Calculations on SiMe(OMe)3 adsorbed on hydroxylated α-Al2O3(0001), with 15.3 bridging OH per nm² (coverage 0.73 per nm², intact) with rev-vdW-DF2//r2SCAN+rVV10 (remark: not checked against measurements) yield an energy of adsorption, negative when adsorption is favorable of -0.78 eV.
With rev-vdW-DF2//r2SCAN+rVV10, we obtain for HCl on a Si(100)-(2×1) slab whose dimers each hold one NH₂ and one H, with all NH₂ on the same side of the row (coverage 0.85 per nm², intact) (remark: not checked against measurements; at best metastable, as a reacted form is lower in r2SCAN+rVV10) an energy of adsorption, negative when adsorption is favorable of -0.24 eV.
Calculations on CoCp2 adsorbed on amorphous Si3N4 with 4.3 NH2 and 4.3 NH per nm² (coverage 0.86 per nm², intact) with HSE06-D3//r2SCAN+rVV10 (remark: not checked against measurements; one small patch, and a learned potential made the glass; the surface is metastable, as it has a lower form) yield an energy of adsorption, negative when adsorption is favorable of -0.78 eV.
With r2SCAN+rVV10, we obtain for NH2 adsorbed on α-cristobalite SiO2(101) with 4.9 Si-CH3 per nm² (coverage 0.61 per nm², intact) (remark: not checked against measurements) an energy of adsorption, negative when adsorption is favorable of -0.29 eV.
Calculations on atomic Cl adsorbed on bare NiSi(010), in the setting Pnma, whose b is the shortest axis (coverage 0.89 per nm²) with RPA@PBEsol//r2SCAN+rVV10 (remark: not checked against measurements; the thin slab distorts; the surface is metastable, as it has a lower form) yield an energy of adsorption, negative when adsorption is favorable of -3.37 eV.
Calculations on Hf(NMe2)4 adsorbed on amorphous Si2N2O with 1.7 NH2, 3.4 OH and 3.4 NH per nm² (coverage 0.85 per nm², intact) with RPBE-D3//r2SCAN+rVV10 (remark: not checked against measurements; one small patch, and a learned potential made the glass; the surface is metastable, as it has a lower form) yield an energy of adsorption, negative when adsorption is favorable of -1.27 eV.
Calculations on C₆H₆* on γ-TiAl(110) with Al termination with RPBE//rev-vdW-DF2 (remark: the same calculation in rev-vdW-DF2 missed its lab check) yield an Ead (negative = bound) of 0.19 eV and a formation energy with CH₄(g) and H₂(g) as reference states of 7.19 eV.
With RPBE//rev-vdW-DF2, we obtain for CH₄ adsorbed on the Si-terminated (101̄1) surface of hexagonal MoSi₂ (remark: the same calculation in rev-vdW-DF2 missed its lab check) an Ead (negative = bound) of 0.06 eV.